Task: estimate the r2SCAN shifted to the HSE06 gap result for AgWSbO6 [P-31c].
Answer: theoretical offset of the absorption onset above the band gap 0.36 eV, direct-transition absorption onset at α = 10 × 10⁴ cm⁻¹ 3.18 eV, 589 nm absorption coefficient due to k-conserving transitions 0.00 per μm and maximum theoretical PV efficiency for a 0.5-micrometer-thick absorber (direct absorption only) 13.4 %

Q: What does r2SCAN+rVV10 shifted to the HSE06 gap give for Ba5As2O2 [Fmmm]?
A: The theoretical offset of the absorption onset above the band gap is 0.15 eV, the direct-transition absorption onset at α = 10 × 10⁴ cm⁻¹ is 2.05 eV, the 589 nm absorption coefficient due to k-conserving transitions is 10 per μm and the maximum theoretical PV efficiency for a 0.5-micrometer-thick absorber (direct absorption only) is 29.5 %.

Task: estimate the r2SCAN+rVV10 shifted to the HSE06 gap result for Na5UTe5 [C2/m].
Answer: theoretical offset of the absorption onset above the band gap 0.09 eV, direct-transition absorption onset at α = 10 × 10⁴ cm⁻¹ 1.27 eV, 589 nm absorption coefficient due to k-conserving transitions 20 per μm and maximum theoretical PV efficiency for a 0.5-micrometer-thick absorber (direct absorption only) 30.2 %

Q: What does r2SCAN shifted to the HSE06 gap give for Eu2GdSbO6 [I4/m]?
A: The theoretical offset of the absorption onset above the band gap is 0.32 eV, the direct-transition absorption onset at α = 10 × 10⁴ cm⁻¹ is 3.93 eV, the 589 nm absorption coefficient due to k-conserving transitions is 0.00 per μm and the maximum theoretical PV efficiency for a 0.5-micrometer-thick absorber (direct absorption only) is 8.1 %.